Calculated properties

Within r2SCAN on r2SCAN+rVV10 geometries, a C atom (in C12H34N4Zr; bonded to 3 H and N; C-N 1.46 Å; one of 3 alike) of reacted Zr(NEtMe)4 (turned into C12H34N4Zr (with H2 from the slab, on O)) on α-cristobalite SiO$_{2}$(101) surface with 4.9 single silanol groups per nm² (adsorbate coverage of 0.61 per nm²) (remark: other products may be lower) is found to have an atoms-in-molecules (AIM) charge on C in the ground state of 0.35 e, an atoms-in-molecules (AIM) charge on C with the core vacancy present and its charge counted of -0.77 e, a Bader electrons gained by the adsorbate upon core-hole creation (overestimates the charge transfer) of 0.09 and a highest minus lowest initial-state C 1s core-level shift (CLS) among like atoms of 0.35 eV.

A C atom (bonded to 3 H and N) of intact adsorbed MeNH2 on adsorbate-free (111) surface of CoSi$_{2}$ with Si/Co/Si as its top three atomic layers (adsorbate coverage of 0.91 per nm²) was studied in r2SCAN on r2SCAN+rVV10 geometries, where its atoms-in-molecules (AIM) charge on C in the ground state equals 0.23 e, its atoms-in-molecules (AIM) charge on C with the core vacancy present and its charge counted equals -0.82 e and its Bader electrons gained by the adsorbate upon core-hole creation (overestimates the charge transfer) equals 0.37.

Within r2SCAN on r2SCAN+rVV10 geometries, a C atom (bonded to H and 2 C, and to Ru of the surface; one of 2 alike) of intact adsorbed (2,4-dimethylpentadienyl)(ethylcyclopentadienyl)ruthenium on bare RuAl(110) (coverage 1.00 per nm²) (remark: partly dissociated, with a bond stretched by over 18%) is found to have an atoms-in-molecules (AIM) charge on C in the ground state of -0.22 e, an atoms-in-molecules (AIM) charge on C with the core vacancy present and its charge counted of -1.21 e, a Bader electrons gained by the adsorbate upon core-hole creation (overestimates the charge transfer) of 0.86 and a highest minus lowest initial-state C 1s core-level shift (CLS) among like atoms of 0.06 eV.

Within r2SCAN on r2SCAN+rVV10 geometries, a C atom (bonded to 3 H and C) of intact adsorbed acetic acid on Ge(100)-p(2×2) (clean, buckled dimers) (adsorbate coverage of 0.78 per nm²) (remark: less sure, as electrons probably drifted into a level that the hole pulls down) is found to have an atoms-in-molecules (AIM) charge on C with the core vacancy present and its charge counted of -1.09 e and a Bader electrons gained by the adsorbate upon core-hole creation (overestimates the charge transfer) of 0.24.

A C atom (in C9H24HfN3; bonded to 3 H and C; one of 3 alike) of the adsorbed product of the step N-H* + Hf(NEtMe)4 → N-Hf(NEtMe)3* + HNEtMe on β-Si$_{3}$N$_{4}$(0001) surface with 6.0 NH$_{2}$ and 6.0 NH groups per nm² (adsorbate coverage of 0.67 per nm²) was studied in r2SCAN on r2SCAN+rVV10 geometries (remark: the product may have lower forms), where its atoms-in-molecules (AIM) charge on C in the ground state equals -0.07 e, its atoms-in-molecules (AIM) charge on C with the core vacancy present and its charge counted equals -1.09 e, its Bader electrons gained by the adsorbate upon core-hole creation (overestimates the charge transfer) equals 0.08 and its highest minus lowest initial-state C 1s core-level shift (CLS) among like atoms equals 0.16 eV.

Within r2SCAN on r2SCAN+rVV10 geometries, a C atom (in C8H8O2Ru; bonded to H, 2 C and Ru; one of 4 alike) of the adsorbed product of the step Ru(chd)(CO)3 → Ru(chd)(CO)2* + CO (chd = 1,3-cyclohexadiene) on monoclinic HfO$_{2}$($\bar{1}$11) hydroxylated to 2.3 bridged and 2.3 terminal OH groups/nm² (adsorbate coverage of 0.76 per nm²) (remark: the product may have lower forms) is found to have an atoms-in-molecules (AIM) charge on C in the ground state of -0.11 e, an atoms-in-molecules (AIM) charge on C with the core vacancy present and its charge counted of -1.09 e, a Bader electrons gained by the adsorbate upon core-hole creation (overestimates the charge transfer) of 0.15 and a highest minus lowest initial-state C 1s core-level shift (CLS) among like atoms of 0.53 eV.

Within r2SCAN on r2SCAN+rVV10 geometries, a C atom (in CH3; bonded to 3 H, and to 3 Mo of the surface; one of 3 alike) of the adsorbed product of the step AlMe* → Al* + Me* (earlier: AlMe3 monomer dissociates at its bond to Me, then the fragment gives Me to the face) on adsorbate-free Mo (110) facet (adsorbate coverage of 0.89 per nm²) (remark: the product may have lower forms) is found to have an atoms-in-molecules (AIM) charge on C in the ground state of -0.58 e, an atoms-in-molecules (AIM) charge on C with the core vacancy present and its charge counted of -1.29 e, a Bader electrons gained by the adsorbate upon core-hole creation (overestimates the charge transfer) of 0.63 and a highest minus lowest initial-state C 1s core-level shift (CLS) among like atoms of 0.08 eV.

A C atom (bonded to 2 H and 2 C) of gaseous N,N-dimethylpropylamine (NMe2Pr) (isolated molecule) was studied in r2SCAN on r2SCAN+rVV10 geometries, where its atoms-in-molecules (AIM) charge on C in the ground state equals 0.08 e and its atoms-in-molecules (AIM) charge on C with the core vacancy present and its charge counted equals -1.09 e.

Within r2SCAN on r2SCAN+rVV10 geometries, a C atom (in C11H24HfN3, which has no bond to the surface; bonded to H, 2 C and Hf; one of 5 alike) of reacted HfCp(NMe2)3 (turned into C11H24HfN3 (with H from the slab, with no bond to the surface)) on Ru(0001), with a full layer of H in fcc hollows (coverage 0.99 per nm²) (remark: other products may be lower; the hole is probably overscreened in this small cell; a charge-transfer final state, so the main line may lie higher) is found to have an atoms-in-molecules (AIM) charge on C with the core vacancy present and its charge counted of -1.30 e and a Bader electrons gained by the adsorbate upon core-hole creation (overestimates the charge transfer) of 0.75.

Within r2SCAN on r2SCAN+rVV10 geometries, a C atom (bonded to 3 H and O; one of 4 alike) of gaseous tetramethoxygermane (Ge(OMe)4) (isolated molecule) is found to have an atoms-in-molecules (AIM) charge on C in the ground state of 0.51 e and an atoms-in-molecules (AIM) charge on C with the core vacancy present and its charge counted of -0.56 e.

A C atom (bonded to 2 H and 2 C; one of 2 alike) of gaseous di-sec-butylamine (HNsBu2) (molecule in vacuo) was studied in r2SCAN on r2SCAN+rVV10 geometries, where its atoms-in-molecules (AIM) charge on C in the ground state equals 0.06 e, its atoms-in-molecules (AIM) charge on C with the core vacancy present and its charge counted equals -1.08 e and its highest minus lowest initial-state C 1s core-level shift (CLS) among like atoms equals 0.17 eV.

A surface C atom (bonded to 4 C; 1.6 Å below the surface's top heavy atom; one of 8 alike) of diamond(100)-(2×1), with one H on each dimer atom was studied in r2SCAN on r2SCAN+rVV10 geometries, where its atoms-in-molecules (AIM) charge on C in the ground state equals 0.02 e and its atoms-in-molecules (AIM) charge on C with the core vacancy present and its charge counted equals -0.91 e.

A C atom (bonded to 3 H and C) of intact adsorbed BuSH on clean NiAl(110) surface (adsorbate coverage of 1.08 per nm²) was studied in r2SCAN on r2SCAN+rVV10 geometries, where its atoms-in-molecules (AIM) charge on C in the ground state equals 0.04 e.

Within r2SCAN on r2SCAN+rVV10 geometries, a C atom (bonded to 3 H and O) of intact adsorbed MeOH on clean AlN(10$\bar{1}$0) surface (adsorbate coverage of 1.08 per nm²) (remark: at best metastable, as a reacted form is lower) is found to have an atoms-in-molecules (AIM) charge on C in the ground state of 0.40 e, an atoms-in-molecules (AIM) charge on C with the core vacancy present and its charge counted of -0.65 e and a Bader electrons gained by the adsorbate upon core-hole creation (overestimates the charge transfer) of 0.22.

A C atom (in C9H24HfN3; bonded to 2 H, N and C; one of 3 alike) of the adsorbed product of the step Hf(NEtMe)4 → Hf(NEtMe)3* + NEtMe* on clean TiN(100) surface (adsorbate coverage of 0.86 per nm²) was studied in r2SCAN on r2SCAN+rVV10 geometries (remark: the product may have lower forms), where its atoms-in-molecules (AIM) charge on C in the ground state equals 0.41 e and its highest minus lowest initial-state C 1s core-level shift (CLS) among like atoms equals 0.46 eV.

A C atom (bonded to 2 O, and to Si of the surface) of intact adsorbed CO2 on bare Si(100), with buckled dimers (p(2×2)) (coverage 0.85 per nm²) was studied in r2SCAN on r2SCAN+rVV10 geometries (remark: less sure, as electrons probably drifted into a level that the hole pulls down), where its atoms-in-molecules (AIM) charge on C with the core vacancy present and its charge counted equals 0.34 e and its Bader electrons gained by the adsorbate upon core-hole creation (overestimates the charge transfer) equals 0.50.

A C atom (bonded to 3 C; C-C 1.35 to 1.51 Å; one of 2 alike) of gaseous pentamethylcyclopentadiene (C5Me5H) (molecule in vacuo) was studied in r2SCAN on r2SCAN+rVV10 geometries, where its atoms-in-molecules (AIM) charge on C in the ground state equals 0.02 e and its atoms-in-molecules (AIM) charge on C with the core vacancy present and its charge counted equals -1.20 e.

Within r2SCAN on r2SCAN+rVV10 geometries, a C atom (in CO; bonded to O, and to 3 W of the surface) of the adsorbed product of the step Mo(CO)6 → Mo(CO)5* + CO* on bare W(110) (coverage 0.88 per nm²) (remark: the product may have lower forms) is found to have an atoms-in-molecules (AIM) charge on C in the ground state of 0.02 e, an atoms-in-molecules (AIM) charge on C with the core vacancy present and its charge counted of -0.57 e and a Bader electrons gained by the adsorbate upon core-hole creation (overestimates the charge transfer) of 1.10.

A C atom (in C2H5Zn; bonded to 3 H and C) of the adsorbed product of the step O-H* + ZnEt2 → O-ZnEt* + C2H6 on hydroxylated alpha-phase Al$_{2}$O$_{3}$ (0001) with 15.3 × 10¹⁴ bridging OH groups per cm² (adsorbate coverage of 0.73 per nm²) was studied in r2SCAN on r2SCAN+rVV10 geometries (remark: the product may have lower forms), where its atoms-in-molecules (AIM) charge on C in the ground state equals -0.03 e, its atoms-in-molecules (AIM) charge on C with the core vacancy present and its charge counted equals -1.06 e and its Bader electrons gained by the adsorbate upon core-hole creation (overestimates the charge transfer) equals 0.10.

Within r2SCAN, C migration by the interstitial mechanism in TaN in P-6m2 (at rest C takes a site of N and pushes that atom out, at the highest saddle for diffusion in three dimensions, C next to 3 Ta and 3 N) is found to have a partial charge on carbon from Bader analysis of -1.13 e and a C Bader volume of 8.0 Å³.

Within r2SCAN on r2SCAN+rVV10 geometries, a C atom (bonded to 3 H and C) of gaseous butanethiol (BuSH) (molecule in vacuo) is found to have an atoms-in-molecules (AIM) charge on C in the ground state of 0.07 e and an atoms-in-molecules (AIM) charge on C with the core vacancy present and its charge counted of -1.08 e.

A C atom (in C6H16NSi; bonded to H, 2 C and N; one of 2 alike) of reacted SiH3(NiPr2) (split into C6H16NSi (on Ga and O) and H (on Zn)) on bare a-InGaZnO$_{4}$ (adsorbate coverage of 0.86 per nm²) was studied in r2SCAN on r2SCAN+rVV10 geometries (remark: one small patch, and a learned potential made the glass; other products may be lower), where its atoms-in-molecules (AIM) charge on C in the ground state equals 0.26 e, its atoms-in-molecules (AIM) charge on C with the core vacancy present and its charge counted equals -0.78 e, its Bader electrons gained by the adsorbate upon core-hole creation (overestimates the charge transfer) equals 0.14 and its highest minus lowest initial-state C 1s core-level shift (CLS) among like atoms equals 0.15 eV.

Within r2SCAN on r2SCAN+rVV10 geometries, a C atom (bonded to H, 2 C and Pt, and to Ti of the surface) of intact adsorbed Pt(MeCp)Me3 on bare C54-TiSi2(001) (coverage 0.64 per nm²) (remark: the thin slab distorts; the surface is metastable, as it has a lower form; partly dissociated, with a bond stretched by over 18%; at best metastable, as a reacted form is lower) is found to have an atoms-in-molecules (AIM) charge on C in the ground state of -0.18 e, an atoms-in-molecules (AIM) charge on C with the core vacancy present and its charge counted of -1.17 e and a Bader electrons gained by the adsorbate upon core-hole creation (overestimates the charge transfer) of 0.81.

A C atom (in C6H18N3Zr; bonded to 3 H and N; one of 6 alike) of the adsorbed product of the step Si-H* + Zr(NMe2)4 → Si-Zr(NMe2)3* + HNMe2 on (2×1)-reconstructed Si$_{0.5}$Ge$_{0.5}$(100) with each dimer atom capped by a single H (adsorbate coverage of 0.82 per nm²) was studied in r2SCAN on r2SCAN+rVV10 geometries (remark: one random arrangement of the alloy; the product may have lower forms), where its atoms-in-molecules (AIM) charge on C in the ground state equals 0.41 e, its atoms-in-molecules (AIM) charge on C with the core vacancy present and its charge counted equals -0.76 e, its Bader electrons gained by the adsorbate upon core-hole creation (overestimates the charge transfer) equals 0.16 and its highest minus lowest initial-state C 1s core-level shift (CLS) among like atoms equals 0.25 eV.

A C atom (bonded to 3 H and C; 3.4 Å above the adsorbate-free surface's top heavy atom; one of 2 alike) of intact adsorbed AlEt3 on adsorbate-free Cu (111) facet (adsorbate coverage of 1.14 per nm²) was studied in r2SCAN on r2SCAN+rVV10 geometries, where its atoms-in-molecules (AIM) charge on C in the ground state equals 0.03 e, its atoms-in-molecules (AIM) charge on C with the core vacancy present and its charge counted equals -1.08 e, its Bader electrons gained by the adsorbate upon core-hole creation (overestimates the charge transfer) equals 0.45 and its highest minus lowest initial-state C 1s core-level shift (CLS) among like atoms equals 0.13 eV.

A C atom (in CH3; bonded to 3 H, and to 2 Rh of the surface) of reacted SiMe3Cl (split into C2H6Si (on Rh), CH3 (on Rh) and Cl (on Rh)) on adsorbate-free Rh (111) facet (adsorbate coverage of 1.01 per nm²) was studied in r2SCAN on r2SCAN+rVV10 geometries (remark: other products may be lower), where its atoms-in-molecules (AIM) charge on C in the ground state equals -0.20 e, its atoms-in-molecules (AIM) charge on C with the core vacancy present and its charge counted equals -1.07 e and its Bader electrons gained by the adsorbate upon core-hole creation (overestimates the charge transfer) equals 0.79.

A C atom (bonded to 3 H and C; one of 2 alike) of intact adsorbed acetylacetone (enol) on hydroxylated monoclinic ZrO2(-111), with 4.5 bridging OH per nm² (coverage 0.75 per nm²) was studied in r2SCAN on r2SCAN+rVV10 geometries (remark: at best metastable, as a reacted form is lower; a bond of the surface opens), where its atoms-in-molecules (AIM) charge on C in the ground state equals 0.01 e, its atoms-in-molecules (AIM) charge on C with the core vacancy present and its charge counted equals -1.08 e, its Bader electrons gained by the adsorbate upon core-hole creation (overestimates the charge transfer) equals 0.17 and its highest minus lowest initial-state C 1s core-level shift (CLS) among like atoms equals 0.29 eV.

Within r2SCAN on r2SCAN+rVV10 geometries, a C atom (in C3H7ClSi; bonded to 2 H and 2 C) of reacted Si(nPr)Cl3 (split into C3H7ClSi (on Co) and 2 × Cl (on Co)) on adsorbate-free Co (0001) facet (adsorbate coverage of 1.19 per nm²) (remark: other products may be lower) is found to have an atoms-in-molecules (AIM) charge on C in the ground state of 0.08 e.

A C atom (bonded to O and Mo, and to Ir of the surface; one of 3 alike) of intact adsorbed Mo(CO)6 on adsorbate-free Ir (111) facet (adsorbate coverage of 0.98 per nm²) was studied in r2SCAN on r2SCAN+rVV10 geometries (remark: at best metastable, as a reacted form is lower), where its atoms-in-molecules (AIM) charge on C in the ground state equals 0.83 e, its atoms-in-molecules (AIM) charge on C with the core vacancy present and its charge counted equals 0.13 e, its Bader electrons gained by the adsorbate upon core-hole creation (overestimates the charge transfer) equals 1.05 and its highest minus lowest initial-state C 1s core-level shift (CLS) among like atoms equals 0.12 eV.

A C atom (in C2H5S; bonded to 3 H and C) of reacted EtSH (split into C2H5S (on Ga) and H (on N)) on clean GaN(10$\bar{1}$0) surface (adsorbate coverage of 1.01 per nm²) was studied in r2SCAN on r2SCAN+rVV10 geometries (remark: other products may be lower), where its atoms-in-molecules (AIM) charge on C in the ground state equals 0.03 e, its atoms-in-molecules (AIM) charge on C with the core vacancy present and its charge counted equals -1.07 e and its Bader electrons gained by the adsorbate upon core-hole creation (overestimates the charge transfer) equals 0.17.

A C atom (bonded to 2 O and C) of gaseous propionic acid (EtCOOH) (molecule in vacuo) was studied in r2SCAN on r2SCAN+rVV10 geometries, where its atoms-in-molecules (AIM) charge on C in the ground state equals 1.58 e and its atoms-in-molecules (AIM) charge on C with the core vacancy present and its charge counted equals 0.50 e.

Interstitial C in ZrN in Fm-3m (most stable site, C takes a site of N and pushes that atom out, C next to 1 N, host N displaced off the lattice sites) was studied in r2SCAN, where its partial charge on carbon from Bader analysis equals -1.16 e and its C Bader volume equals 11.2 Å³.